Crystal & Case & Theory & Remark & Result \\
\hline
gas-phase dissociation Mo(NtBu)H2 → Mo(NtBu)H + H & - & B2GP-PLYP-D3(BJ)//ωB97X-D3(BJ) & not checked against measurements & bond dissociation energy at 0 K 2.82 eV \\
gas-phase dissociative ionization e⁻ + Te(vinyl) → Te⁺ + C2H3 + 2 e⁻ & - & ωB97M-V//ωB97X-D3(BJ) & not checked against measurements & thermochemical threshold at 0 K 11.65 eV \\
bare Ru(0001) & reaction Ru(dmbd)(CO)3 → C9H9O3Ru* + H* (by C-H scission; Ru(dmbd)(CO)3 = tricarbonyl(2,3-dimethylbutadiene)ruthenium) at a full inhibitor layer of acetylacetone (enol) (bound by Hacac → C5H7O2* + ½ H2; 2.5 per nm²), less one molecule per cell,, 1.57 nm² cell, gas at 10 Pa & transition-state theory on r²SCAN+rVV10 & not checked against measurements; the inhibitors move aside, over an unknown barrier; with estimated vibrations & log10 of the prefactor of the reaction from the adsorbed state in s⁻¹ at 250 °C 13.1; log k (base 10, k in s⁻¹) for the surface reaction from the adsorbed state at 250 °C 9.2 \\
underdense amorphous InGaZnO$_4$ of density 5.24 g/cm³ & Ga atom (neighbours O at 1.83, 1.83 and 1.87 Å; H at 1.62 Å; nearest metal Ga at 3.03 Å; 1.62 Å from the defect) at an O vacancy holding one H (charge -1; as H on metal; the missing O was bonded to 2 In and 1 Ga; nearest metals Ga at 1.8 Å, In at 2.2 Å, In at 2.5 Å, Ga at 3.2 Å and In at 3.5 Å) & DFT-r2SCAN & not checked against measurements; a learned potential made the glass; metals trap two of the electrons, and in HSE06 such forms are almost never as stable as charge +1; includes a lasting rearrangement of the glass; without the cell's charged background, about 0.2 eV higher per unit of positive charge; with the core hole its sign may differ & initial-state chemical shift of the Ga 1s binding energy from its mean in the defect-free film 0.31 eV; ΔE$_B$(Ga 1s, initial state) with respect to the same site in the defect-free cell 0.50 eV \\
hexane adsorbed on bare Cu(111) & intact molecule, surface coverage 0.67 nm^-2 & r²SCAN+rVV10 & this method missed its lab check & adsorbate binding energy E$_b$ (more negative = stronger binding) -0.77 eV \\
CH$_3$C(ads) on Mo(321) & surface cell area 1.11 nm² & rev-vdW-DF2 & at best metastable in rev-vdW-DF2 & adsorbate formation energy averaged over the layer, 12.6 nm⁻², with chemical potentials set by CH$_4$(g) and H$_2$(g) 1.89 eV \\
aqueous half-reaction [Fe(C3H4N2)(H2O)5]³⁺ + e⁻ ⇌ [Fe(C3H4N2)(H2O)5]²⁺ & ligand, in any protonation state: imidazole & ωB97M-V/SMD//B3LYP-D4 with no outer waters and a literature proton hydration energy & this method missed its lab check; the method's mean absolute error on like measurements is 0.49 V & standard reduction potential vs. SHE 1.80 V \\
amorphous SiO$_2$ with 4.1×10¹⁴ OH/cm² & reaction O-H* + AlMe3 → O-AlMe2* + CH4 (AlMe3 = trimethylaluminium), 1.45 nm² surface unit cell, gas-phase pressure of 10 Pa & transition-state theory on HSE06-D3(BJ)//r²SCAN+rVV10 & r2SCAN+rVV10 missed its lab check on sticking probabilities; one patch of a glass that a learned potential made; the slab has a lower form & log10 of net reaction events per site per second at 150 °C, disregarding competing reactions 4.5; log10 of net reaction events per site per second at 250 °C, disregarding competing reactions 4.4; log10 of net reaction events per site per second at 350 °C, disregarding competing reactions 4.4; log10 of net reaction events per site per second at 450 °C, disregarding competing reactions 4.3 \\
rearranged form of bare monoclinic HfO2(001) & recoil ejection of O from the surface, kick 25° from the outward normal at a random open azimuth to the O atom, which has 2 O-Hf bonds to the surface and is outermost, 1.06 nm² cell at 0 K & DFT-r2SCAN & - & mean length of its O-Hf bonds to the surface (before the kick) 1.94 Å; QTAIM charge of the kicked O atom prior to the kick -1.20 e; mean Bader charge on the bonded Hf neighbors before the kick 2.55 e \\
5-layer stack of WSe2 in AbA BcB CaC AbA CaC stacking & bottom-up stacking notation, uppercase anions & DFT (LDA) & not checked against measurements & VB edge position relative to E$_{vac}$ on the upper side -5.049 eV; E$_{CBM}$ w.r.t. the vacuum above the top surface -4.107 eV \\
aqueous cleavage of the Si-O bond of Si(OH)3-OSO2OH (a cluster model of SiO2 in sulfuric acid) by H3PO4 & 3 additional explicit H₂O, etchant at 1 mol L⁻¹, alternative pathway (associative) rather than the lowest found & PBE0-D3(BJ)/SMD//B3LYP-D4 & this method missed its lab check & activation free energy at 25 °C (largest rise from the reactants or any earlier minimum) 47.1 kJ/mol \\
an O vacancy near the interface of SiO2 on the polar faces of 4H-SiC & 5.2 Å into the amorphous SiO2 from interface 1, the Si face, (0001), of 4H-SiC against SiO2, total charge 0, reaction: Si-Si + HF → Si-F + H-Si & DFT-r2SCAN & one path at one site in one model; not checked against measurements & forward reaction barrier 1.45 eV; reverse activation energy 3.78 eV; ΔE$_{rxn}$ -2.32 eV \\
gas-phase dissociative electron attachment e⁻ + LaHEt2 → LaHEt + C2H5⁻ & - & PBE0-D3(BJ)//ωB97X-D3(BJ) & not checked against measurements & thermochemical threshold at 0 K 2.98 eV \\
nitrogen substituting for oxygen in amorphous indium gallium oxide with In:Ga = 1:1 & averaged over sites & DFT-HSE06 & a learned potential made the glass; not checked against measurements, and a related check on crystals missed & transition level (-1/+1) above E$_v$ 1.92 eV \\
gaseous CuClBr & name: bromochlorocopper & PBE0-D3(BJ)//ωB97X-D3(BJ) & not checked against measurements; the double hybrid and the other functionals disagree & vertical first electron affinity 3.91 eV; adiabatic electron affinity E$_{ea}$ 3.94 eV; vertical detachment energy of the anion 4.07 eV \\
bulk non-polar orthorhombic (Pbcn) ZrO2 & - & one-shot HSE06 on r²SCAN+rVV10 orbitals and geometries & not checked against measurements; the Pbcn crystal isn't quite a minimum & energy with respect to the bulk monoclinic (P21/c) phase 108.6 meV per cation \\
Ta-alloyed Rh(111), with a top-layer Ta fraction of 0.25 & - & DFT-PBEsol & the added element's arrangement is assumed & first moment of the d-projected DOS of top-layer Rh, relative to the Fermi level -1.88 eV; first moment of the d-projected DOS of top-layer Ta, relative to the Fermi level 0.26 eV \\
amorphous InGaO_x (In/Ga = 2/1) & Ga atom (bonded to 6 O at 1.94 to 2.11 Å), defect-free, melt-quenched sample 2 & HSE06 on r²SCAN geometries & such values missed their lab check; a learned potential made the glass & ⁷¹Ga C_Q 18.0 MHz \\
wurtzite BeO with 50% Zn on the cation sublattice & fully relaxed, single Be$_{24}$Zn$_{24}$O$_{48}$ SQS, single domain & DFT-HSE06 & not checked against measurements & piezoelectric stress constant e33 1.05 C/m2; piezoelectric stress constant e31 -0.39 C/m2; piezoelectric stress constant e15 -0.16 C/m2; effective thin-film piezoelectric coefficient e$_{31}$,f -0.79 C/m2 \\
aqueous equilibrium [SbCl3(H2O)] + Cl⁻ ⇌ [SbCl4(H2O)]⁻ & - & ωB97M-V/C-PCM//B3LYP-D4 with no outer waters & the same calculation in ωB97M-V/SMD missed its lab check & log10 K$_{assoc}$ at T = 25 °C 4.3 \\
O solute at the Σ9(114)[1$\bar{1}$0] STGB in fcc Ir & solute at the Ir site with the most free volume, 1 atom per 1.25 nm² & DFT-r2SCAN & this method missed its lab check; the solute relaxes over 1 Å off that site & segregation energy relative to a substitutional site in bulk Ir (negative = favorable segregation) -0.53 eV \\
nickelphosphide (Ni$_3$P) & cell and coordinates from the r²SCAN meta-GGA & PBEsol + Boltzmann transport with a constant relaxation time & the same calculation in r2SCAN missed its lab check on Hall coefficients for a constant mean free path; so anisotropic that a polycrystal's value can lie far from the mean & ordinary Hall effect (OHE) coefficient in a weak a-axis magnetic field at 295 K (negative for electrons) -0.460 ×10⁻¹⁰ m³/C; low-field ordinary Hall coefficient R$_H$ at 295 K for B ∥ c 7.52 ×10⁻¹⁰ m³/C; ordinary Hall coefficient R$_0$ in the weak-field limit at 295 K, averaged over directions (negative for electron-like carriers) 2.20 ×10⁻¹⁰ m³/C \\
polar o-phase (Pca21) Hf$_{0.5}$Zr$_{0.5}$O$_2$ containing uncompensated O vacancies at a site concentration of 1.56% & (111) film, ε$_{xx}$ = ε$_{yy}$ = 0%, single SQS cell (Hf$_{16}$Zr$_{16}$O$_{63}$) & r²SCAN+rVV10 & - & average Bader charge per Hf atom 2.73 e; average Bader charge per Zr atom 2.61 e; average Bader charge per O atom -1.36 e \\
an adlayer of (CH3)3CN on Mo/N-terminated β-Mo2N(001) & 1.62 nm² cell & r²SCAN+rVV10//rev-vdW-DF2 & not checked against measurements & average formation energy per adsorbate at a coverage of 0.6 nm⁻², relative to gas-phase CH$_4$, NH$_3$ and H$_2$ 1.68 eV; average formation energy per adsorbate at a coverage of 1.2 nm⁻², relative to gas-phase CH$_4$, NH$_3$ and H$_2$ 1.68 eV; average formation energy per adsorbate at a coverage of 1.9 nm⁻², relative to gas-phase CH$_4$, NH$_3$ and H$_2$ 1.70 eV; average formation energy per adsorbate at a coverage of 2.5 nm⁻², relative to gas-phase CH$_4$, NH$_3$ and H$_2$ 1.91 eV; average formation energy per adsorbate at a coverage of 3.1 nm⁻², relative to gas-phase CH$_4$, NH$_3$ and H$_2$ 2.04 eV; average formation energy per adsorbate at a coverage of 3.7 nm⁻², relative to gas-phase CH$_4$, NH$_3$ and H$_2$ 2.11 eV \\